Computed values

[r²SCAN+U] TiVO4 (space group P212121): magnetic moment per atom = 0.17 μ_B/atom
[r²SCAN+rVV10] ThHf2O6 (space group P321): theoretical density = 10.58 g/cm^3, cohesive energy per atom = 7.88 eV/atom